First-principles data

compound & system & theory & lattice constant a [Å] & b-axis lattice constant [Å] & mean nearest-neighbor separation [Å] & thickness d from the bottommost to the topmost atom [Å] \\
\hline
Mg1 P1 Sn1 & slab model of the (10-11) surface, about 8 Å thick (on the ordered crystal's own axes) & GGA-PBEsol & 4.452 & 18.46 & 2.481 & 6.780 \\